Computed values

Li3OCl (space group Pm-3m) was studied in HSE06 hybrid DFT, where its magnetic moment equals 0.00 μB/atom.
Within r2SCAN meta-GGA, tetragonal PbLa3O2 (space group I4/mmm, No. 139) is found to have a width of the energy window where the principal components of Re ε differ in sign of 0.00 eV, a chroma in the L*a*b* color space of 8, a color coordinate L* of 72.3, a red–green coordinate a* of 0.00, a b* component in CIE L*a*b* color space of -8 and a minimum ħω_p over polarizations of 1.97 eV.
rhombohedral CdGa10O16 (space group R3m, No. 160) was studied in r2SCAN meta-GGA, where its mass density equals 6.11 g/cm3, its decomposition energy (negative if stable) equals 27 meV atom⁻¹ and its cohesive energy equals 4.74 eV per atom.
orthorhombic Nb12RhSn3 (space group Pmmm, No. 47) was studied in r2SCAN meta-GGA, where its mass density equals 8.96 g/cm3, its decomposition energy (negative if stable) equals 12 meV atom⁻¹, its cohesive energy equals 5.98 eV per atom and its D(EF) equals 0.86 per eV per atom.
hexagonal Pr3Co13B2 (space group P6/mmm, No. 191) was studied in r2SCAN meta-GGA, where its mass density equals 8.32 g/cm3, its decomposition energy (negative if stable) equals 84 meV atom⁻¹ and its D(EF) equals 0.89 per eV per atom.
tetragonal MgHg2Cd2Te5 (space group I-4m2, No. 119) was studied in r2SCAN meta-GGA, where its magnetic moment equals 0.00 μB/atom.
The (001) surface of Ag2CdGeTe3Se (space group Cm) was studied in r2SCAN+rVV10, where its surface formation energy equals 0.34 J m⁻².
wurtzite CdS (space group P63mc) was studied in r2SCAN meta-GGA, where its mass density equals 4.72 g/cm3, its decomposition energy (negative if stable) equals -416 meV atom⁻¹ and its cohesive energy equals 2.82 eV per atom. Experimentally, CdS (P63mc) has a density of 4.82 g/cm³ (greenockite, hexagonal) and a cohesive energy of 132 kcal/mol.
Within r2SCAN meta-GGA, tetragonal YCoGa3Ge (space group I4mm, No. 107) is found to have a mass density of 6.90 g/cm3, a decomposition energy (negative if stable) of 15 meV atom⁻¹, a cohesive energy of 4.02 eV per atom and a D(EF) of 0.25 per eV per atom.
hexagonal LuGaO3 (space group P63cm, No. 185) was studied in r2SCANh, where its calculated smallest valence-to-conduction band separation at the same k-point equals 4.37 eV, its calculated band gap with SOC equals 4.31 eV, its mass density equals 8.28 g/cm3 and its decomposition energy (negative if stable) equals 16 meV atom⁻¹. In the lab, LuGaO3 (phase not stated) shows a density of 8.8 g/cm³.
Within r2SCAN+rVV10, monoclinic Pt2SnBi3 (space group Pm, No. 6) is found to have a median-to-maximum ratio of the plasma frequencies along the three principal axes of 0.90, a flat-surface absorptance averaged over the solar spectrum of 38 %, a luminous transmittance in daylight (200 nm film) of 0.00 %, a LSPR quality factor −ε′/ε″ (λ = 555 nm) of 0.08, a reflectivity at 555 nm of 61 % and an absolute reflectance anisotropy between polarizations at 555 nm of 4 points.
Within r2SCAN meta-GGA, tetragonal GdCo4B4(2 1 1) (space group P42/nmc, No. 137) is found to have an E_vac − EF of 4.10 eV.